First-principles data

Task: estimate the r²SCAN result for Li3Sn3AsP2 (space group P31m, no. 157).
Answer: V/N 23.4 Å³ per atom

Task: estimate the r²SCAN result for AlTaO4 (space group P-421m, no. 113).
Answer: static εr 27.3

Q: What does r2SCAN+rVV10 give for HfTiO4 (space group P2/c, no. 13)?
A: The density is 7.74 g/cm³, the ΔE vs. competing phases is 8 meV/atom and the cohesive energy Ec is 7.45 eV per atom.
Measurements on HfTiO4 (Pbcn) find a density of 7.21 g/cm³.

Task: estimate the rev-vdW-DF2 result for Dy2MgO2Cl4 (space group P-3m1, no. 164).
Answer: V/N 20.5 Å³ per atom